Calculated properties

Within ωB97X-D3(BJ), gaseous Ga(O)Me (name: methyloxogallium) is found to have a Ga-O distance of 1.641 Å, a Ga-C distance of 1.921 Å and a C-Ga-O angle of 180 degrees.